| Compound | Symmetry | System | Theory | Remark | Result |
|---|---|---|---|---|---|
| iridium(III) fluoride (IrF3) | R-3c, no. 167 | - | rev-vdW-DF2 | not checked against measurements | enthalpy of formation at 298 K from solid Ir and F2 gas at 1 bar (harmonic approximation) -1.326 eV/atom |
| Sn_6 on clean MgO(100) | - | lowest-energy geometry found, no chemical reaction with the support | rev-vdW-DF2 | the same calculation in r2SCAN+rVV10 missed its lab check | binding energy per atom relative to isolated adatoms (positive = bound) 1.52 eV; energy cost of splitting off one atom as an isolated adatom 2.08 eV; ΔE of fission into supported clusters of size 4 and 2 1.68 eV; ΔE of fission into supported clusters of size 3 and 3 2.67 eV |
| the gas-phase reaction SiH2Br2 + H2O → SiH2Br(OH) + HBr | - | - | transition-state theory on ωB97M(2)//PBE0-D3(BJ) | not checked against measurements; the barrier from the reactants' complex may be much higher | common logarithm of the pseudo-unimolecular rate constant in s⁻¹ at 200 °C with the co-reactant at 100 Pa -3.3; common logarithm of the pseudo-unimolecular rate constant in s⁻¹ at 300 °C with the co-reactant at 100 Pa -2.3; common logarithm of the pseudo-unimolecular rate constant in s⁻¹ at 400 °C with the co-reactant at 100 Pa -1.5 |
| rearranged amorphous Si3N4 with NH2 and NH groups | - | one impact of a neutral 25 eV Ar atom, incident along the normal, on a line that passes 1.32 Å from N 3.1 Å below the top and 1.86 Å from N 2.8 Å below the top, slab at 0 K | r2SCAN molecular dynamics | one trajectory, not a mean; a learned potential made the glass | kinetic energy of the remaining atoms at the end of the simulation (243 fs) 5.19 eV; final potential energy gain after 243 fs 5.73 eV; dissipated energy E_diss from damping that mimics the surrounding solid (end of run, 243 fs) 11.05 eV |